DFT (r2SCAN) run on zinc-blende GaAs [F-43m], S on As's site next to Se on As's site finished: energy of the lowest-lying structure found with net charge +2 and pair distance 5.67 Å, referenced to the closest pair = -0.09 eV
DFT (r2SCAN) run on zinc blende Si0.5Ge0.5 [#216], B-P pair (BGe–PSi), ordered alloy finished: energy of the lowest-lying structure found with net charge 0 and pair distance 4.6 Å, referenced to the closest pair = -0.05 eV